First-principles data

titanite-type CaAlTaO5 (001) surface by r²SCAN => surface energy per unit area 1.28 J m-2
Cl4 I1 Tl1 (001) surface [I4/mcm, tetragonal] by r²SCAN (remark: may be polar) => surface energy per unit area 0.38 J m-2
Ge1 La2 Mg1 O6 (010) surface [P2_1/c, monoclinic] by r²SCAN => surface energy per unit area 1.36 J m-2
Y2Ni2Sn [Immm], (013) surface, no spin by GGA-PBEsol => surface energy per unit area 1.42 J m-2
Ba1 Mn2 O4 (010) surface [Pbcn, orthorhombic] by r²SCAN => surface energy per unit area 0.69 J m-2
Ti3W13 [Amm2], (010) surface by r²SCAN => surface energy per unit area 3.22 J m-2
Se4 Sn3 Sr1 (001) surface [Pm, monoclinic] by r²SCAN (remark: may be polar) => surface energy per unit area 0.23 J m-2
Al5 Ba5 Cd1 (10-13) surface [P-6m2, hexagonal] by r²SCAN (remark: perhaps lowered by a distortion) => surface energy per unit area 0.62 J m-2
L12 Fe3Ga (221) surface [Pm-3m, cubic] by r²SCAN => surface energy per unit area 2.21 J m-2
In3PTe3 [R3m], (01-12) surface by r²SCAN+rVV10 (remark: may be polar) => surface energy per unit area 0.56 J m-2
Cl5 Gd2 I1 (102) surface [Pm, monoclinic] by r²SCAN => surface energy per unit area 0.06 J m-2
Hg2 Te1 Y1 (151) surface [Cmcm, orthorhombic] by r²SCAN+rVV10 => surface energy per unit area 0.73 J m-2
LiSrAs [Pnma], (013) surface by r²SCAN+rVV10 => surface energy per unit area 0.88 J m-2
Ce1 Hf7 O16 (010) surface [P1, triclinic] by r²SCAN+rVV10 (remark: may be polar) => surface energy per unit area 1.71 J m-2
F7 Na1 Y2 (0001) surface [R-3m, rhombohedral] by r²SCAN => surface energy per unit area 0.49 J m-2
C49-TiSi2 (010) surface by r²SCAN => surface energy per unit area 1.80 J m-2